the reaction Hf(CH3)* + H* → Hf* + CH4* on Si-terminated HfSi(210) (axes b < c < a) by harmonic transition-state theory on r²SCAN+rVV10//rev-vdW-DF2 (remark: the same calculation in rev-vdW-DF2 missed its lab check on barriers; the saddle is only one stage's, and another may be higher; a lower minimum lies just before the saddle; DFT didn't follow the whole path) => log10(k_f/s⁻¹) at 200 °C, per site at unit coverages 4.6, log10(k_f/s⁻¹) at 300 °C, per site at unit coverages 6.3, log10(k_f/s⁻¹) at 400 °C, per site at unit coverages 7.4
CH2C(ads) → CHC(ads) + H(ads) on Al/Cu-terminated θ-CuAl2(101) by harmonic transition-state theory on RPBE//rev-vdW-DF2 (remark: the surface itself rearranges) => log10 k_fwd (s⁻¹) at 200 °C 0.3, log10 k_fwd (s⁻¹) at 300 °C 2.5, log10 k_fwd (s⁻¹) at 400 °C 4.1
step MoF6* + Si* → MoF5* + SiF* on Mo(321) with a preadsorbed Si coverage of 5.4 nm⁻², 1.11 nm² cell by harmonic transition-state theory on optB88-vdW//rev-vdW-DF2 (remark: the same calculation in rev-vdW-DF2 missed its lab check on clean surfaces' barriers; the barrier may be too low, as DFT didn't follow the whole path; DFT didn't follow the whole path; may be too fast, as any rise to the separated fragments isn't counted) => log10(k_f/s⁻¹) at 200 °C, per site at unit coverages 7.3, log10(k_f/s⁻¹) at 300 °C, per site at unit coverages 8.3, log10(k_f/s⁻¹) at 400 °C, per site at unit coverages 9.0
reaction Ni(iPr-amd)* → Ni(CH3CH(CH3)NC(CH3)NC(CH3)CH3)* + H* on Al-terminated NiAl(100), iPr-amd: N,N'-diisopropylacetamidinate by harmonic transition-state theory on r²SCAN+rVV10//rev-vdW-DF2 (remark: the same calculation in rev-vdW-DF2 missed its lab check on barriers; the barrier may be too low, as DFT didn't follow the whole path) => log10 k_fwd (s⁻¹) at 200 °C 7.9, log10 k_fwd (s⁻¹) at 300 °C 8.8, log10 k_fwd (s⁻¹) at 400 °C 9.4, log10 k_b (s⁻¹ per site, unit coverages) at 300 °C 5.6
reaction Al(N(CH3)2)2(Cp)* → Al(N(CH3)2)2* + (Cp)* on Al-terminated D023-ZrAl3(110) by harmonic transition-state theory on optB88-vdW//rev-vdW-DF2 (remark: the same calculation in rev-vdW-DF2 missed its lab check on barriers) => log10 k_fwd (s⁻¹) at 200 °C 7.3, log10 k_fwd (s⁻¹) at 300 °C 8.3, log10 k_fwd (s⁻¹) at 400 °C 9.0, log10 k_b (s⁻¹ per site, unit coverages) at 300 °C 5.3, common logarithm of the reaction probability per molecule striking the surface from the gas at 300 °C 0.0
the reaction SiCH3* + H* → CH4* + Si* on Ni/Si-terminated NiSi(010) (axes b < a < c) by harmonic transition-state theory on rev-vdW-DF2 (remark: this method missed its lab check on barriers) => log10(k_f/s⁻¹) at 200 °C, per site at unit coverages -7.8, log10(k_f/s⁻¹) at 300 °C, per site at unit coverages -4.2, log10(k_f/s⁻¹) at 400 °C, per site at unit coverages -1.6, log10 k_b (s⁻¹ per site, unit coverages) at 300 °C -1.1
RhCl(CO)* → RhCl* + CO* on Rh(211) precovered with 15.0 O atoms/nm², 1.07 nm² cell by harmonic transition-state theory on r²SCAN+rVV10//rev-vdW-DF2 (remark: the same calculation in rev-vdW-DF2 missed its lab check on clean surfaces' barriers; the surface itself rearranges; the layer rearranges into a higher form than its reference, and a lower one may exist; the search may have missed a lower arrangement of the layer; the slab's lower magnetic state isn't used) => log10 k_fwd (s⁻¹) at 200 °C -10.0, log10 k_fwd (s⁻¹) at 300 °C -5.7, log10 k_fwd (s⁻¹) at 400 °C -2.7
Al(CH3)3* → Al(CH3)2* + CH3* on F-precovered, Al-terminated Al3Ta(110) (15.1 F/nm²), 1.4 nm² cell by harmonic transition-state theory on rev-vdW-DF2 (remark: this method missed its lab check on clean surfaces' barriers; the surface itself rearranges; the layer rearranges into a lower form than its reference; the layer has a lower arrangement that the search missed; counts from the reactant's rearranged layer; the top may be too high, as its layer is in a higher form than the reactant's; the search may have missed a lower arrangement of the layer; may include a further rebuilding of the surface; the path may rise further; only an estimate, as no saddle converged; may be too fast, as any rise to the separated fragments isn't counted) => log10 k_fwd (s⁻¹) at 200 °C 4.7, log10 k_fwd (s⁻¹) at 300 °C 6.1, log10 k_fwd (s⁻¹) at 400 °C 7.1
the reaction Al(Me-amd)* → Al* + Me-amd* on Al-terminated Ni2Al3(10-11), Me-amd: N,N'-dimethylacetamidinate by harmonic transition-state theory on rev-vdW-DF2 (remark: this method missed its lab check on barriers) => log10 k_fwd (s⁻¹) at 200 °C 6.4, log10 k_fwd (s⁻¹) at 300 °C 7.6, log10 k_fwd (s⁻¹) at 400 °C 8.4, log10 k_b (s⁻¹ per site, unit coverages) at 300 °C 2.4
reaction Ru(PhEt)(chd)* → Ru(PhEt)* + chd* on Ru(10-15) precovered with 11.8 H per nm², 1.69 nm² cell, PhEt: ethylbenzene, chd: 1,3-cyclohexadiene by harmonic transition-state theory on rev-vdW-DF2 (remark: this method missed its lab check on clean surfaces' barriers; an adsorbate's ring lies on the surface, and has nearly left its metal; the barrier may be far too high, as the top wasn't joined to the reactant; no saddle, as the path falls straight to the products; may be too fast, as any rise to the separated fragments isn't counted) => log10 k_fwd (s⁻¹) at 200 °C 4.7, log10 k_fwd (s⁻¹) at 300 °C 6.3, log10 k_fwd (s⁻¹) at 400 °C 7.4
reaction Ti(N(CH3)2)4* + H* → Ti(N(CH3)2)3* + HN(CH3)2* on Si-terminated C54-TiSi2(111) precovered with 13.2 H per nm², 1.82 nm² cell by harmonic transition-state theory on rev-vdW-DF2 (remark: this method missed its lab check on clean surfaces' barriers; the surface itself rearranges; the layer rearranges into a lower form than its reference; the layer has a lower arrangement that the search missed; the search may have missed a lower arrangement of the layer; may include a further rebuilding of the surface; may be too fast, as any rise to the separated fragments isn't counted) => log10(k_f/s⁻¹) at 200 °C, per site at unit coverages -7.0, log10(k_f/s⁻¹) at 300 °C, per site at unit coverages -3.6, log10(k_f/s⁻¹) at 400 °C, per site at unit coverages -1.1
the reaction Ti(CH3)Cl3* + AlH2* → Ti(CH3)Cl2* + AlH2Cl* on Al-terminated Al3Ti(110) by harmonic transition-state theory on r²SCAN+rVV10//rev-vdW-DF2 (remark: the same calculation in rev-vdW-DF2 missed its lab check on barriers; may include the slab's own magnetism) => log10(k_f/s⁻¹) at 200 °C, per site at unit coverages 9.6, log10(k_f/s⁻¹) at 300 °C, per site at unit coverages 10.2, log10(k_f/s⁻¹) at 400 °C, per site at unit coverages 10.5, log10 k_b (s⁻¹ per site, unit coverages) at 300 °C 9.2